fcc Cu(110) with 8.3 H atoms per nm², deposited at random and annealed (mean of 2 samples, 108 Å² surface cell) was studied in r2SCAN + Boltzmann transport (remark: this method missed its lab check; the samples are probably one ordered structure), where its diffuseness 1 - p of electron scattering (share of drift momentum lost, 0 if specular) equals 1.000, its added resistivity times thickness per surface of a thick film (averaged over current directions) equals 13.16 μΩ cm nm, its added resistivity times thickness per surface of a thick film (current along [1-10]) equals 12.48 μΩ cm nm and its added resistivity times thickness per surface of a thick film (current along [001]) equals 13.83 μΩ cm nm.
Within LAK + Boltzmann transport, Cl/Ir(100) (fcc Ir) at 4.2 Cl atoms/nm² after random deposition and annealing (mean value from 2 model surfaces, 118 Å² per periodic surface cell) (remark: the same calculation in r2SCAN missed its lab check) is found to have a diffuseness 1 - p of electron scattering (share of drift momentum lost, 0 if specular) of 0.719 and an added resistivity times thickness per surface of a thick film of 5.40 μΩ cm nm.
Within r2SCAN + Boltzmann transport, Si-terminated fluorite CoSi2(111) roughened by a compact island of about half a monolayer of its own atoms (surface termination: first layer 0.77 Å above second layer ((Co)), surface unit cell area 147 Å²) (remark: this method missed its lab check on pure metals) is found to have a diffuseness 1 - p of electron scattering (share of drift momentum lost, 0 if specular) of 0.752 and an added resistivity times thickness per surface of a thick film of 14.20 μΩ cm nm.
bcc Mo(110) with one adsorbed Al atom per cell (112 Å² surface cell) was studied in LAK + Boltzmann transport (remark: the same calculation in r2SCAN missed its lab check), where its diffuseness 1 - p of electron scattering (share of drift momentum lost, 0 if specular) equals 0.375, its added resistivity times thickness per surface of a thick film (averaged over current directions) equals 4.09 μΩ cm nm, its added resistivity times thickness per surface of a thick film (current along [001]) equals 5.01 μΩ cm nm, its added resistivity times thickness per surface of a thick film (current along [1-10]) equals 3.16 μΩ cm nm, its diffuse-scattering cross-section per defect equals 31.7 Å² and its rise in resistivity times thickness over the clean surface's, scaled to one defect per nm² equals 3.45 μΩ cm nm.
Ru(11$\bar{2}$0) surface of hcp Ru with one chemisorbed Al atom per cell (surface cell area 80 Å²) was studied in r2SCAN + Boltzmann transport (remark: this method missed its lab check), where its diffuseness 1 - p of electron scattering (share of drift momentum lost, 0 if specular) equals 0.713, its added resistivity times thickness per surface of a thick film (averaged over current directions) equals 5.49 μΩ cm nm, its added resistivity times thickness per surface of a thick film (current along [0001]) equals 2.80 μΩ cm nm, its added resistivity times thickness per surface of a thick film (current along [1-100]) equals 8.19 μΩ cm nm, its diffuse-scattering cross-section per defect equals 6.8 Å² and its rise in resistivity times thickness over the clean surface's, scaled to one defect per nm² equals 0.52 μΩ cm nm.